Computed values

- tetragonal Mg-In-Sn compound Mg2In9Sn (P4/mmm, No. 123): DFT-LDA density of states within about 0.4 eV of the Fermi level 0.438 states/eV per atom
- orthorhombic Ta5B2P (Fmmm, No. 69), cobalt substituting for tantalum (4-fold site), substituted fraction x = 1/20: HSE density of states within about 0.4 eV of the Fermi level 0.211 states/eV per atom, spin polarisation near the Fermi level 4.30 %, net spin moment of the cell 1.143 μB, largest spin moment on one atom 1.422 μB
- TiPdSi2 (P4/mmm): r²SCAN density of states within about 0.4 eV of the Fermi level 0.486 states/eV per atom
- Sc3RuPt2 (P4/mmm), neutral Ru-on-Pt antisite, 24-atom cell: DFT-LDA density of states within about 0.4 eV of the Fermi level 0.411 states/eV per atom
- Mg2FeRh4Ge (P4/mmm), neutral Fe-on-Mg antisite (site 2 of 2), 32-atom cell: r²SCAN density of states within about 0.4 eV of the Fermi level 0.259 states/eV per atom, spin polarisation near the Fermi level -17.06 %, net spin moment of the cell 23.27 μB, largest spin moment on one atom 3.548 μB
- monoclinic CaPd2P2 (calcium palladium phosphide) (P2/m, No. 10), neutral vacant calcium site, 30 atoms per supercell: r²SCAN density of states within about 0.4 eV of the Fermi level 0.367 states/eV per atom
- trigonal SrLaAg2Ge2 (strontium lanthanum silver germanide) (P-3m1, No. 164), neutral vacant strontium site, 24 atoms per supercell: GGA-PBEsol density of states within about 0.4 eV of the Fermi level 0.706 states/eV per atom
- YbOs2Si2 (I4/mmm), Ga substituting for Si, 1 in 10: r²SCAN density of states within about 0.4 eV of the Fermi level 0.446 states/eV per atom